r2SCAN meta-GGA run on monoclinic HfO2 (P21/c), interstitial Ti, net spin 0 μB at charge +4 and 1 μB at charge +3 (remark: such barriers missed their lab check, and real ones can be far lower) finished: Marcus capture barrier (electron capture at charge +4) = 0.65 eV